Calculated properties

- β-Si3N4, C_Si-Ti_Si associate, charge -1, spin 1/2, about Cs symmetry, nucleus: Si with 4 N at 1.67 to 1.75 Å, 3.01 Å from the atom with the most spin, mean of 2 alike: r²SCAN on HSE06 geometries (remark: the isotropic part lacks core polarization) isotropic hyperfine constant a(²⁹Si) -24.0 MHz, anisotropic part b of the silicon-29 hyperfine interaction (where A∥ = a + 2b) -1.61 MHz
- diamond cubic Si [Fd-3m], Se on Si's site next to interstitial O, charge +1, spin 1/2, about Cs symmetry, nucleus: Si with 3 Si at 2.34 Å and 1 Se at 2.43 Å, 4.22 Å from the atom with the most spin: DD-PBE0 on HSE06 geometries (remark: probably depends on the cell's size; the isotropic part lacks core polarization) isotropic hyperfine constant a(²⁹Si) -4.65 MHz, anisotropic part b of the silicon-29 hyperfine interaction (where A∥ = a + 2b) -6.81 MHz
- 3C-SiC [F-43m], W on Si's site, 3C polytype, charge 0, spin 1, about Td symmetry, nucleus: Si with 4 C at 1.88 to 1.89 Å, 5.35 Å from the atom with the most spin, mean of 12 alike: HSE06 (remark: the isotropic part lacks core polarization) isotropic hyperfine constant a(²⁹Si) -1.14 MHz, anisotropic part b of the silicon-29 hyperfine interaction (where A∥ = a + 2b) -0.09 MHz
- Si2N2O [Cmc21], Al on Si's site next to B on Si's site, charge 0, spin 1, about C1 symmetry, nucleus: Si with 1 O at 1.62 Å and 3 N at 1.70 to 1.77 Å, 1.77 Å from the atom with the most spin: HSE06 (remark: the isotropic part lacks core polarization) isotropic hyperfine constant a(²⁹Si) 14.5 MHz, anisotropic part b of the silicon-29 hyperfine interaction (where A∥ = a + 2b) 0.11 MHz